Computed values

When the P_Si defect (next to 4 Si) in GeSi2 (P3m1, No. 156) (1 of 16 replaced) is calculated with DFT (LDA), the substitution energy is 0.23 eV.
We ran DFT (r2SCAN) on the (010) surface plane of ZrRuSi2 (Pmc21, No. 26) (thickness t = 21.2 Å) (remark: doubtful: it includes the strain energy of another functional's geometry) and found that its surface energy γ is 2.61 J/m².
We ran PET-OMAD-S (machine-learned potential) on ZrTiNbN3 (Imm2) and found that its lowest zone-centre optic mode frequency (negative when imaginary) is 132.4 cm-1.
When the (010) surface plane of ordered WGe0.5Si1.5 (Amm2, No. 38) (thickness t = 9.1 Å) is calculated with PET-OMAD-S (machine-learned potential), the surface energy γ is 2.07 J/m².
We ran DFT (r2SCAN) on Ge substituting for Si (site 2 of 2) in Co4HfZrSi4 (P4/mmm) (25% Ge) and found that its density of states within about 0.4 eV of the Fermi energy is 0.520 states/eV per atom.
We ran PET-OMAD-S (machine-learned potential) on In3Al2AsSb4 (Imm2, No. 44) and found that its average volume per atom is 30.9 A^3/atom.
When a slab cut parallel to the (001) plane of NiFe (~8 Å slab cut parallel to the {311} planes of the cubic parent structure) is calculated with DFT (r2SCAN), the net magnetization is 1.82 μ_B/atom.
We ran optB88-vdW on the (001) surface plane of cubic ScB12 (thickness t = 3.7 Å) (remark: doubtful: it includes the strain energy of another functional's geometry) and found that its surface energy γ is 3.95 J/m².
When PbSiGe2 (I-42d, No. 122) is calculated with DFT (r2SCAN), the D_calc is 6.125 g/cc, the average nearest-neighbor distance is 2.492 Å, the cell length a is 5.938 Å, the c lattice constant is 11.71 Å and the average distance from Pb to its 4 nearest neighbors is 2.720 Å.
When Pb2HfZrO6 (R3m, No. 160) is calculated with DFT-PBEsol, the ΔH_f is -2.60 eV atom⁻¹.
We ran PBE+D3(BJ) on a freestanding sheet of SnPtS2Se2 (C2/m, No. 12) (2-layer) and found that its EA is 4.93 eV.
We ran PW91 on HfTiN (Pmn21, No. 31) and found that its computed electronic band gap is 0.00 eV.
When In2Ga2SbP3 (Cmm2) is calculated with DFT (r2SCAN), the effective mass of electrons is 0.07 mₑ.
We ran DFT-PBE on the As_Sb defect in pyrargyrite (Ag3SbS3) (1 of 6 replaced) and found that its substitution energy is 0.26 eV.
When the (100) surface plane of Pd2Ni3 (C2/m, No. 12) (thickness t = 3.7 Å) is calculated with DFT-PBE, the density of states within about 0.2 eV of the Fermi energy is 1.729 states/eV per atom, the DOS spin polarization near E_F is -77.87 % and the maximum spin magnetic moment on a single atom is 0.875 μB.
We ran DFT-PBE on the (001) surface plane of ZrAgGe (I4/mmm, No. 139) (thickness t = 14.3 Å) (remark: doubtful: it includes the strain energy of another functional's geometry) and found that its surface energy γ is 1.40 J/m².
When the (10-10) surface of wurtzite CdSe (P63mc) (3.8 Å film) is calculated with PET-MAD-S 1.6 (machine-learned potential), the surface energy γ is 0.29 J/m².
When the (110) surface plane of CsCl-type LiPb (thickness t = 12.4 Å) is calculated with r2SCAN+D3(BJ), the workfunction is 3.78 eV.
We ran Tersoff (force field) on the (11-20) surface plane of SiC2 (P-3m1, No. 164) (thickness t = 5.8 Å) and found that its surface energy γ is 0.93 J/m².
When the neutral V_W defect (site 1 of 3) in NbW3S2Se6 (P3m1, No. 156) (36-atom simulation cell) is calculated with GFN1-xTB (tight binding), the density of states within about 0.4 eV of the Fermi energy is 0.533 states/eV per atom.
When the (010) surface plane of PtNiSi2 (Pmc21, No. 26) (thickness t = 5.7 Å) is calculated with SevenNet-0 (machine-learned potential), the surface energy γ is 1.62 J/m².
We ran DFT-PBE on the neutral Ge_Si defect (site 5 of 12) in ordered Sn0.0625Ge0.1875Si0.75 (P1, No. 1) (32-atom simulation cell) and found that its computed largest eigenvalue gap in the neighborhood of the Fermi level is 0.245 eV and its computed HOMO-LUMO gap is 0.245 eV.
We ran DFT (LDA) on Y2Sc4AlInN8 (Fmmm, No. 69) and found that its average distance from In to its 6 nearest neighbors is 2.302 Å.
We ran DFT-PBE on the (010) surface plane of ordered Zr0.5Ti0.5Si (Pmc21, No. 26) (thickness t = 10.4 Å) and found that its workfunction is 3.75 eV.
We ran PET-MAD-S 1.6 (machine-learned potential) on Zr2TiNbSi4 (Pm) and found that its average volume per atom is 16.3 A^3/atom.
When Cd12S10TeSe (P1, No. 1) is calculated with HSE06@PBE, the computed electronic band gap is 1.57 eV.
When the (100) surface plane of Si2CN4 (Aea2, No. 41) (thickness t = 8.3 Å) is calculated with DFT-PBEsol, the EA is 2.95 eV.
We ran DFT-PBEsol on SrCa3Pb2Ti2O12 (P-4, No. 81) (remark: doubtful) and found that its directionally averaged hole effective mass (harmonic mean) is 4.030 mₑ.
We ran HSE06@PBE on the (100) surface plane of In2O3 (C2/m, No. 12) (thickness t = 11.6 Å) and found that its computed electronic band gap is 2.08 eV. Measurements on bulk In2O3 (Ia-3) find an optical gap of 3.7 eV.
When the (001) surface plane of FeTi2S4 (C2/m, No. 12) (thickness t = 10.1 Å) is calculated with DFT-PBEsol (remark: doubtful), the average nearest-neighbor distance is 2.265 Å, the height difference between the highest and lowest nuclei in the film is 9.526 Å and the separation of the closest pair of atoms is 2.212 Å.
When the (0001) surface of Sc2O3 (P-3m1) (5.5 Å film) is calculated with DFT (LDA), the EA is 3.63 eV.
We ran DFT (LDA) on the Br_Se defect (site 2 of 3) in HfSnSSe3 (P3m1, No. 156) (8.33% Br substitution) (remark: doubtful) and found that its total magnetization of the cell is 0.017 μB and its maximum spin magnetic moment on a single atom is 0.003 μB.